Hf$_2$N$_2$Se (space group Immm) by vdW-DF3-opt1 => lowest optical-branch frequency at the BZ center (negative for an imaginary mode) 48.27 cm^-1
RhNi$_6$AgAl$_8$ (space group Cmmm) by PET-OMat-S (machine-learned potential) (remark: without LO-TO splitting) => highest Γ-point phonon frequency 357 cm^-1
Ga$_4$Al$_3$NAs$_6$ (space group R3m) by SevenNet-l3i5+D3(BJ) (machine-learned potential) => formation energy -0.3 eV per atom
GaSiSbN4 (space group R3) by GGA-PBEsol => formation energy -0.1 eV per atom
Y$_3$Ni$_3$Cd$_2$N$_2$ (space group R$\bar{3}$m) by PET-OMat-S (machine-learned potential) => volume 17 Å³ per atom
ScHSSe (space group Cmc2$_1$), +3% biaxial strain in the (010) plane by rev-vdW-DF2 => threshold energy for strong absorption (10 per micrometer) 2.100 eV, reflectance (589 nm) 28.60 %, RI at 589 nm 3.223, k at 589 nm 0.472, RI at 193 nm 1.843, k at 193 nm 1.369
Hf$_2$CrMn (space group Fm$\bar{3}$m), -1% uniaxial strain along [111] by r²SCAN => volume 17 Å³ per atom
germanium disulphide (GeS$_2$) (space group P2$_1$/c), on the lattice of SiS2 by GLLB-SC => calculated band gap E$_g$ 3.8 eV; vs measured: unstrained GeS2 (amorphous): optical gap 3.07 eV